amorphous InGaZnO4, O atom (bonded to 2 In and 1 Ga; 2.96 Å from the defect) at an O vacancy with one H 3.5 Å away (charge -1; as H on metal; the missing O was bonded to 3 In and 1 Zn; the metals nearest to the vacant site are Zn at 1.5 Å, Zn at 1.7 Å, Zn at 1.8 Å, Zn at 2.4 Å and Zn at 3.2 Å) by r²SCAN (remark: such values missed their lab check; a learned potential made the glass; metals trap two of the electrons, and in HSE06 such forms are almost never as stable as charge +1; includes a lasting rearrangement of the glass) => C_Q(¹⁷O) 3.20 MHz, asymmetry η_Q of the quadrupole coupling tensor 0.20
Si adatom overlayer on Rh(100), 1.16 nm² cell by rev-vdW-DF2 => work function at an adsorbate density of 0.9 nm⁻² 5.32 eV, Bader net charge per adsorbed species (mean) at 0.9/nm² 0.76 e, work function at an adsorbate density of 2.6 nm⁻² 5.20 eV, Bader net charge per adsorbed species (mean) at 2.6/nm² 0.75 e, work function at an adsorbate density of 5.2 nm⁻² 4.89 eV, Bader net charge per adsorbed species (mean) at 5.2/nm² 0.76 e
the aqueous cleavage of the Ge-Si bond of GeH2(SiH3)-SiH3 (a cluster model of SiGe) by HF2⁻, no further explicit waters, etchant at 1 mol/L, an alternative to the lowest path found, associative path by ωB97M-V/SMD//B3LYP-D4 (remark: this method missed its lab check; with so few waters the barrier may be far off; ωB97M-V's barriers for Ge and SiGe are far above those from measured etch rates) => Gibbs free energy barrier at 25 °C (largest rise from the reactants or any preceding minimum) 145.0 kJ/mol
bare (110) surface of rutile SnO₂, recoil ejection of Sn from the surface, kick along the outward normal to the Sn atom, which has 5 Sn-O bonds to the surface and lies 1.59 Å below the highest atom, 1.29 nm² cell at 0 K, one trajectory after a recoil of 16.08 eV by r2SCAN molecular dynamics => normal component of the Sn kinetic energy after 10.17 fs 14.67 eV, normal component of the Sn kinetic energy after 21.6 fs 12.62 eV, normal component of the Sn kinetic energy after 33.82 fs 11.04 eV, normal component of the Sn kinetic energy after 44.66 fs 9.95 eV, normal component of the Sn kinetic energy after 58.66 fs 7.98 eV, normal component of the Sn kinetic energy after 71.81 fs 6.11 eV
indium gallium oxide (amorphous, 2 In per 1 Ga), O atom (neighbours Ga at 1.83 Å (which has 5 O), In at 2.03 Å (5 O), In at 2.14 Å (5 O)), defect-free, quenched sample 4, 1 eV broadening, energy scale calibrated to ZnO's measured peak by r2SCAN with half a core hole (remark: such values missed their lab check; a learned potential made the glass) => oxygen K-edge XAS onset (0.25 Mb cross-section threshold) 531.94 eV, center of mass of the O K-edge XAS spectrum between 528 and 548 eV 538.95 eV, O K-edge XAS peak position (1st of 4 peaks) 534.3 eV, energy position of oxygen K-edge XANES peak 2 of 4 537.5 eV, energy of the 3rd of 4 absorption maxima at the oxygen K edge 540.5 eV, energy position of peak 4 of 4 in the O K-edge X-ray absorption near-edge structure 546.7 eV
zinc-blende GaP (F4̄3m), vanadium dopant on a gallium site, net spin 2 μB at charge 0 and 3 μB at charge -1 by r²SCAN (remark: from an extrapolated curve; such barriers missed their lab check, and real ones can be far lower) => classical thermal barrier for electron capture from the 1D configuration-coordinate model, starting charge state 0 0.10 eV, classical barrier for hole capture at charge state -1 (configuration-coordinate diagram) 2.49 eV
a 5-atom Pd cluster on W(110), with half a layer of O in threefold hollows (2×1) by r2SCAN+rVV10 (remark: this method missed its lab check; reactions weren't searched for, so a lower one may exist) => energy of the configuration with broken surface bonds relative to the lowest-energy intact one -2.81 eV
α-cristobalite SiO2(101) with 4.9 single silanols per nm², band of the antisymmetric C-H stretch of CH3 bonded to Si (6 modes per cell) at the reacting site after the step Hf-O-H* + SiMe3(NMe2) → Hf-O-SiMe3* + HNMe2 (earlier: HfCl4 binds at O-H and loses Cl as HCl, then H2O replaces the grafted group's Cl with OH, releasing HCl (three times)), 1.6 nm² cell by rev-vdW-DF2 (remark: not checked against measurements; another conformer than in r2SCAN+rVV10; the product may have lower forms) => out-of-plane IR intensity per cell 9.1 km/mol
gallium zinc oxide (amorphous, 5 Ga per 1 Zn), O atom (bonded to 3 Ga and 1 Zn at 1.87 to 2.12 Å), defect-free, quenched sample 4 by r2SCAN with semicore states (remark: such values missed their lab check; a learned potential made the glass) => C_Q(¹⁷O) -2.36 MHz
diffusion of magnesium in bulk copper by r2SCAN+rVV10 (remark: the same calculation in r2SCAN missed its lab check) => energy difference between substitutional Mg and the most stable state of Mg there 0.00 eV, E(Mg_Cu + V_Cu pair) − E(most stable Mg state there) 1.11 eV
indium zinc oxide (amorphous, 1 In per 1 Zn), O atom (neighbours Zn at 1.94 Å (which has 4 O), Zn at 2.04 Å (4 O), In at 2.17 Å (6 O), In at 2.45 Å (4 O); 3.85 Å from the defect) at an O vacancy (charge 0; the missing O was bonded to 1 In and 2 Zn; nearest metals Zn at 1.7 Å, In at 1.8 Å, Zn at 2.3 Å, Zn at 3.4 Å and Zn at 3.5 Å) by r²SCAN (remark: such values missed their lab check; a learned potential made the glass; the structure isn't a minimum in HSE06) => C_Q(¹⁷O) -2.32 MHz, asymmetry η_Q of the quadrupole coupling tensor 0.46
pristine Pt(111), C atom (in C5H5Co; bonded to H, 2 C and Co; one of 5 alike) of the adsorbed product of the step Co(C5H5)(CO)* → Co(C5H5)* + CO* (earlier: CoCp(CO)2 dissociates at its bond to CO), coverage 0.94 per nm² by RPBE ΔSCF on r2SCAN+rVV10 geometries (remark: its lab check passed, but had no case like this; the program warned about the relaxation's electronic state; the product may have lower forms) => C 1s binding energy (referenced to the Fermi level, calibrated to one measured line) 283.94 eV
wurtzite GaN (P63mc), Li on Ga's site next to interstitial F, net spin 1 μB at charge -2 and 0 μB at charge -3 by HISS (remark: the pair isn't bound at some charges; this method missed its lab check) => trap level E_t − E_v (2-/3-) 2.80 eV, trap depth E_c − E_t (2-/3-) 1.26 eV
HfO₂/SiO₂ gate stack on Si₀.₇₅Ge₀.₂₅(001) biaxially strained to Si, O atom (bonded to 2 Si at 1.61 to 1.63 Å with an angle of 149°; 2.2 Å from the defect's centre; at the Si0.75Ge0.25/SiO2 interface at the channel's lower face) at a Si dangling bond (backed by two Ge and one O) with added Br (charge 0; 0.6 Å into the amorphous SiO2 from the Si0.75Ge0.25/SiO2 interface at the channel's lower face) in a stack by r2SCAN ΔSCF on HSE06 geometries (remark: atoms' shifts narrowly missed their lab check; one small model of the interface; the alloy is an ordered stand-in) => defect-induced shift in the O 1s binding energy of the same atom 0.07 eV
hydrogen interstitial (H_i) in a-In-Ga-Mg-O with In:Ga:Mg = 1:1:1, mean over samples by DD-PBE0 + transition-state theory with r2SCAN prefactors (remark: a learned potential made the glass; the activation energy is too high, to judge by measurements on In-Ga-Zn oxides) => log10(D [cm²/s]) (q = +1, T = 100 °C) -20.1, log10(D [cm²/s]) (q = +1, T = 200 °C) -16.0, log10(D [cm²/s]) (q = +1, T = 300 °C) -13.4, log10(D [cm²/s]) (q = +1, T = 400 °C) -11.5
shorted metal-ferroelectric-metal structure of Pca2_1 Hf₀.₅Zr₀.₅O₂(001) with W(110) as top and bottom electrodes, 8 cation planes thick, ordered alloy, bcc W strained to fit the film, abrupt single-domain model, polarization counted from cubic fluorite, polarized from bottom to top, with one added O atom between cation planes 4 and 5 from the bottom, one per 79 Å², neutral cell, planes counted from the interface that the polarization points away from by r2SCAN+rVV10 (remark: not checked against measurements) => defect-induced Δ(E_band − E_F) in cation plane 1 0.00 eV, defect-induced Δ(E_band − E_F) in cation plane 2 -0.01 eV, defect-induced Δ(E_band − E_F) in cation plane 3 -0.05 eV, defect-induced Δ(E_band − E_F) in cation plane 4 -0.09 eV, defect-induced Δ(E_band − E_F) in cation plane 5 -0.09 eV, defect-induced Δ(E_band − E_F) in cation plane 6 -0.02 eV
Si-doped AlN (P63mc, 6.25% of Al sites substituted, 3.0×10²¹ cm⁻³), periodic array of neutral dopants, at the undoped r2SCAN lattice, site symmetry 3m, no spin-orbit coupling by r²SCAN (remark: not checked against measurements; another form is close in energy, and other methods may prefer it; its carriers are neither clearly free nor bound) => shift of the valence band maximum on doping, referenced to the host atomic cores -0.064 eV, spectral weight retained by the valence band edge 95 %, atom-projected weight of Si at the valence band edge E_V 0.8 %
O₂* → 2O* step on Ru(101̄5) precovered with N,N'-dimethylacetamidinate (Me-amd) at 2.4 per nm², 1.69 nm² cell, Me-amd: N,N'-dimethylacetamidinate by optB88-vdW//rev-vdW-DF2 (remark: not checked against measurements; an adsorbed state may be short-lived; it may split as it lands) => Δ_rE for separately adsorbed species -3.55 eV
ZrO₂(1̄11) (monoclinic, hydroxylated, bridging OH at 4.5 nm⁻²), N atom (in C4H12N2Zr; bonded to 2 C and Zr; accepting an H bond from O) of the adsorbed product of the step O-H* + O-Zr(NMe2)3* → (O)2Zr(NMe2)2* + HNMe2 (earlier: Zr(NMe2)4 binds at O-H and loses NMe2 as HNMe2), coverage 0.75 per nm² by r2SCAN ΔSCF on r2SCAN+rVV10 geometries (remark: its lab check passed, but had no case like this; the product may have lower forms) => binding energy E_b of the nitrogen 1s level with respect to the vacuum level of the surface without adsorbates (calibrated to one measured line) 402.31 eV
zinc-blende GeSi, Re_Si, an ordered alloy, charge 0, spin 1/2, about D2d symmetry, nucleus: Ge with 3 Si at 2.41 Å and 1 Re at 2.42 Å, 2.42 Å from the atom with the most spin, mean of 4 alike by HSE06 (remark: the isotropic part lacks core polarization) => ⁷³Ge principal hyperfine coupling constant of smallest magnitude 15.4 MHz, ⁷³Ge A-tensor principal component (second largest in magnitude) 16.2 MHz, principal ⁷³Ge HFCC of greatest magnitude 18.8 MHz
CH₂CCH₂/Si-terminated NiSi₂(111) with an Ni precoverage of 15.6 nm⁻², 1.15 nm² cell by rev-vdW-DF2 => minimum adsorbate–surface C–Ni distance 1.95 Å, d_max(C-H) within the adsorbate 1.10 Å, d_C–C of the adsorbed species 1.44 Å
intermediate of the gas-phase ligand exchange Rh(acac)(cod) + BCl3 → Rh(cod)Cl + BCl2OC(CH3)(CHC(CH3)(O)), singlet, with both the old and the new bonds; acac: acetylacetonate, cod: 1,5-cyclooctadiene by PW6B95-D3(BJ)//ωB97X-D3(BJ) (remark: not checked against measurements) => relative enthalpy ΔH at 298 K (isolated reactants taken as zero) -56.8 kJ/mol
6-layer WS₂ slab with layer registry AbA BcB CaC AbA CaC AbA, anions in capitals, sites lettered from the bottom, anions in capitals by optB86b-vdW (remark: not checked against measurements; this method probably binds layers somewhat too strongly) => binding energy per pair of adjacent layers 25.14 meV/Å^2
H–Ge(111) (one Ge–H bond per surface Ge), band of the symmetric N-C stretch of CH3 bonded to N (3 modes per cell) at the reacting site after the step Ge-H* + Hf(NMe2)4 → Ge-Hf(NMe2)3* + HNMe2, 1.2 nm² cell by r2SCAN+rVV10 (remark: the product may have lower forms) => mean internuclear distance r of the bonds taking part in the stretch 1.452 Å, bond-parallel Cartesian force constant k_∥ between the two bonded atoms 19.9 eV/Å², relative weight of the specified vibration in the band 77 %
an O vacancy with added 2 H near the interface of amorphous SiO2 on β-Ga2O3(-201), 1.0 Å into the β-Ga2O3 from interface 1 by r²SCAN (remark: one site in one model; a metastable level in HSE06; the passivant doesn't stay bonded at the defect; the defect moves or rebonds away from this site; a nearby site is lower; a lower state of another sort isn't counted; includes a wider rearrangement of the stack; its depth differs with its charge; the same calculation in HSE06 missed its lab check) => (+4/+3) trap energy level above the β-Ga₂O₃ valence band (E_T − E_V) 1.44 eV
a Si dangling bond (backed by three C) with added NH2 near the interface of nitrided SiO2 on the polar faces of 4H-SiC, 0.7 Å into the 4H-SiC from interface 1, the Si face, (0001), of 4H-SiC against nitrided SiO2 by HSE06 (remark: one site in one model; the site was built around H, so may be tight; a lower structure may be missing; its depth differs with its charge; not checked against measurements) => passivation reaction energy (negative if exothermic) exchanging atoms with N2 molecules and H2 molecules (Fermi level at mid-gap of 4H-SiC) -2.95 eV, NH₃-based passivation reaction energy with 1/2 H₂ by-product (negative if exothermic), Fermi energy at mid-gap of 4H-SiC -1.84 eV
RuTi (Pm3̄m), germanium diffusion via vacancies, on Ru's site, paired with a vacancy of Ru by PBEsol on r2SCAN geometries (remark: not checked against measurements) => E_b(solute–vacancy), with E_b > 0 for attraction 0.23 eV
β-Ga₂O₃, Pd_Ga, octahedral Ga site, charge +1, no free-carrier scattering, 1e20 defects/cm³ by PBEsol (partly with r2SCAN force constants) + T-matrix and Boltzmann transport (remark: the same calculation in r2SCAN missed its lab check on dopants that give free carriers) => avg. phonon-defect scattering rate (ΔM only, f = 1.5 THz) 0.16 ns⁻¹, avg. phonon-defect scattering rate (ΔM only, f = 2 THz) 0.72 ns⁻¹, avg. phonon-defect scattering rate (ΔM only, f = 3 THz) 6.6 ns⁻¹, avg. phonon-defect scattering rate (ΔM only, f = 4 THz) 16 ns⁻¹, avg. phonon-defect scattering rate (ΔM only, f = 6 THz) 7.9 ns⁻¹
substitutional H on an O site in amorphous indium tin oxide (In/Sn = 9/1) by r²SCAN (remark: a learned potential made the glass; not checked against measurements; the RPA puts such levels lower in energy; some of its traps are shallow in r2SCAN, and may ionise in a larger cell; leaves out sites that trap nothing; at some sites another trap is over 1 eV lower) => SD of the (+1/-1) CTL over sites 0.48 eV, σ of ε(+1/-1) over sites, after any downhill hop at each charge 0.53 eV
NNb (P6̄m2), tin diffusion via vacancies, on N's site, paired with a vacancy of N by r²SCAN (remark: not checked against measurements) => E_b(solute–vacancy), with E_b > 0 for attraction 0.57 eV
reconstructed a-Al₂O₃ surface with OH, recoil ejection of H2O from the surface, kick along the outward normal to the group H2O as a whole, which has 1 O-Al bond to the surface and whose O lies 1.98 Å below the highest atom, 1.11 nm² cell at 0 K, one trajectory after a recoil of 1.923 eV by r2SCAN molecular dynamics (remark: may be off, as the trajectory didn't conserve energy well; a learned potential made the glass) => normal component of the H₂O kinetic energy after 13.3 fs 1.10 eV, normal component of the H₂O kinetic energy after 31.3 fs 0.42 eV, normal component of the H₂O kinetic energy after 56.8 fs 0.30 eV, normal component of the H₂O kinetic energy after 86.8 fs 0.22 eV, normal component of the H₂O kinetic energy after 122.8 fs 0.16 eV, normal component of the H₂O kinetic energy after 161.8 fs 0.13 eV
m-HfO₂, Cuᵢ–In_Hf, in its lowest form at each charge by r²SCAN (remark: not checked against measurements) => trap level E_t − E_v (2+/1+) 0.54 eV, pressure coefficient of the (+2/+1) transition level relative to the valence band maximum -1 meV/GPa, ∂(E_CBM − ε(+2/+1))/∂P 6 meV/GPa